Simulation summary

With HSE06-D3(BJ)//r²SCAN+rVV10 with a CCSD(T) cluster correction, we obtain for the reaction O-H* + SiMe2Cl2 → O-SiMe2Cl* + HCl (first ligand exchange) on amorphous SiO2 with 4.1 OH per nm² (1.45 nm² cell) (remark: r2SCAN+rVV10 missed its lab check on barriers; one patch of a glass that a learned potential made) an intrinsic activation energy (adsorbed state to transition state) of 1.48 eV, an ETS relative to the separated reactants of 0.59 eV, a backward activation energy from the adsorbed product complex of 1.31 eV and an overall barrier Eb (biggest climb from any state to a downstream state, up to and including desorption) of 1.48 eV.